Calculated properties

a free-standing (-101) film of 8 cation layers cut from monoclinic (P21/c) HfO2, at -3% biaxial strain, bare | r2SCAN on r2SCAN+rVV10 geometries (remark: not checked against measurements) | surface energy (mean of both faces, relative to the equally strained crystal): 1.54 J m⁻² | energy above the unstrained bulk P21/c phase: 468.6 meV per cation | parent-crystal energy at the film's strain, referenced to the bulk monoclinic P21/c phase at zero strain: 76.1 meV per cation | size of the vacuum-level shift from one face to the other: 0.00 eV